DFT results

| compound | symmetry | theory | C_abs/V of a small sphere in water (400–700 nm) [μm²/μm³] | C_abs/V of a small sphere in water (700–1350 nm) [μm²/μm³] |
|---|---|---|---|---|
| YCu10Zn2 | Fmmm | r2SCAN meta-GGA | 20 | 2.4 |
| InAs3 | R-3m | r2SCAN meta-GGA | 8.5 | 2.0 |